crystal  space group  method  result
orthorhombic Pd5SrSi2  Immm, #71  r2SCAN  elastic constant (C44) 33.4 GPa; elastic constant (C55) 71.3 GPa; elastic constant (C66) 55.9 GPa
CrF4  P21/c  r2SCAN+U+rVV10  elastic constant (C46) -24.8 GPa